Computed values

r2SCAN+rVV10 predicts that the point defect Fe_Mn in Y₂ZnMnO₆ [C2/m] (site fraction 1/4) has a substitution energy E_sub of 2.43 eV.
r2SCAN+SOC predicts that the point defect Va_Pt× (next to 2 Ga, 8 Pt and 2 Y) in YPt₆Ga [P4/mmm] (vs. pure elements, 32 atoms/cell) (remark: doubtful: it includes the strain energy of another functional's geometry) has a formation energy of 1.21 eV.
DFT (r2SCAN) predicts that the (10-11) surface of FePt4 [R-3m] (9.4 Å film) has a DOS near E_F (about ±0.2 eV) of 1.035 states/eV per atom, a DOS spin polarization near E_F of -13.66 % and a maximum atom-resolved spin moment of 3.448 Bohr magnetons.
PBEsol+SOC gives a film with its surfaces parallel to the (101̄0) planes of La₂Ir (approximately 11 Å thick, with Lu on the outermost La sites) a DOS near E_F (about ±0.2 eV) of 0.723 states/eV per atom.
DFT (PBEsol) predicts that the point defect Va_Cu× (6-fold site) in LaCu₇O₁₂ [Im3̄] (40-atom host supercell) has a DOS near E_F (about ±0.4 eV) of 0.553 states/eV per atom.
hybrid DFT (HSE06) gives an atomically thin sheet of SnZnSSe [P3m1] (layer count 3) (remark: doubtful) a CBM depth below vacuum of 3.76 eV.
hybrid DFT (HSE06) gives the point defect Sb_Ti in CaTi₂O₄ [Cmcm] (site fraction 1/12) (remark: doubtful: the cell isn't fully relaxed) a substitution energy E_sub of 6.97 eV.
HSE12 predicts that the point defect Nb_Ti in Zr₂TiGa₂ [C2/m] (site fraction 1/7) has a DOS near E_F (about ±0.4 eV) of 0.557 states/eV per atom.
DFT (r2SCAN) gives the (110) MgSn₂Sb₂ surface [Cmc2₁] (slab thickness = 9.1 Å) a computed band gap of 0.19 eV.
hybrid DFT (HSE06) gives the (112̄0) FeCo₄Ni surface [P3m1] (slab thickness = 4.9 Å) (remark: doubtful: the run may have ended in a false, metastable or unconverged electronic or spin state) a vacuum work function of 4.17 eV.
DFT (r2SCAN) gives the point defect F_O (3-fold site) in SrCu₂O₃ [Cmmm] (16.7% F-doped) a DOS near E_F (about ±0.4 eV) of 0.304 states/eV per atom.
r2SCAN+SOC gives the point defect Hf_Ti (14-fold site) in Ti₂Pt₂Cu₂InAl [P4̄m2] (site fraction 1/8) a DOS near E_F (about ±0.4 eV) of 0.394 states/eV per atom.
DFT (r2SCAN) gives the (100) NpPd₂Si₂ surface [I4/mmm] (slab thickness = 6.0 Å) (remark: not the ground state) a vacuum work function of 4.00 eV.
DFT (PBEsol) gives the (11-20) surface of Zr2Nb2C3 [R-3m] (4.8 Å film) a DOS near E_F (about ±0.2 eV) of 0.834 states/eV per atom.
DFT (PBEsol) gives the (110) Ba₃Zn₄Ge₂ surface [C2/m] (slab thickness = 4.1 Å) (remark: doubtful) a DOS near E_F (about ±0.2 eV) of 0.401 states/eV per atom.
HISS gives MoRhP [Pnma] a computed band gap of 0.00 eV.
DFT (PBEsol) gives the point defect La_Sr (6-fold site) in Sr₃Ga₂As₄ [C2/c] (site fraction 1/12) a substitution energy E_sub of 0.24 eV.
r2SCAN+D4 predicts that the point defect Fᵢ× in BaLaNO [Pmc2₁] (32-atom host supercell) has a maximum atom-resolved spin moment of 0.133 Bohr magnetons.
WC predicts that the (010) surface of Cu2ZnGeS2Se2 [Pmn21] (13.2 Å film) has a surface energy per unit area of 0.25 J m⁻².
HSE06+D3(BJ) gives the point defect Bi_La in La₂SnI₂ [R3̄m] (site fraction 1/14) a computed largest energy gap near the Fermi level of 0.694 eV and a computed energy separation between the highest filled and lowest empty states of 0.694 eV.
r2SCAN+rVV10 gives Mg₂Cd₂S₃Te [P3m1] a computed largest energy gap near the Fermi level of 0.615 eV and a computed energy separation between the highest filled and lowest empty states of 0.615 eV.
hybrid DFT (HSE06) gives the point defect Va_P× in La₄NP₂Bi [Cmcm] (vs. pure elements, 32 atoms/cell) (remark: doubtful: it includes the strain energy of another functional's geometry) a formation energy of 3.64 eV.
PET-OMat-S (machine-learned potential) predicts that the point defect Va_Au× in Au₂AgSn [P4/mmm] (vs. pure elements, 32 atoms/cell) has a formation energy of 0.55 eV.
DFT (PBEsol) predicts that the (010) CdHg₂Te₃ surface [Cc] (slab thickness = 6.9 Å) has a CBM depth below vacuum of 4.00 eV.
HSEsol predicts that the (110) AuAgSb surface [F4̄3m] (slab thickness = 13.6 Å) has a vacuum work function of 4.92 eV.
DFT (LDA) gives the (11-20) surface of Y3Sc2 [R-3m] (6.8 Å film) (remark: doubtful: it includes the strain energy of another functional's geometry) a surface energy per unit area of 1.26 J m⁻².
r2SCAN+D3(BJ) gives the point defect S_Br in Sr₂TeBr₂ [P3̄m1] (site fraction 1/12) (remark: doubtful: the moment doesn't fit the electron count, so bands are partly filled on this k-mesh) a total magnetization of the cell of 0.556 Bohr magnetons and a maximum atom-resolved spin moment of 0.098 Bohr magnetons.
hybrid DFT (HSE06) predicts that the (10-10) surface of Au3Ag3Al2 [P-62m] (6.3 Å film) has a DOS near E_F (about ±0.2 eV) of 0.215 states/eV per atom.
HISS gives the point defect Va_Pt× in HfPtTe₄ [P3̄m1] (24-atom host supercell) a DOS near E_F (about ±0.4 eV) of 0.167 states/eV per atom.
vdW-DF3-opt2 gives a neutral N interstitial in MgPd3Au12 [P4/mmm] (32-atom cell, from the pure elements) (remark: doubtful: it includes the strain energy of another functional's geometry) a formation energy of 2.56 eV.
DFT (r2SCAN) gives the (112̄0) hexagonal niobium disilicide surface (slab thickness = 6.4 Å) (remark: doubtful) a DOS near E_F (about ±0.2 eV) of 0.419 states/eV per atom.
r2SCAN+D3(BJ)-ATM predicts that the point defect P_S in Mg₂CuGaS₄ [I4̄2m] (site fraction 1/16) has a total magnetization of the cell of 1 Bohr magnetons and a maximum atom-resolved spin moment of 0.271 Bohr magnetons.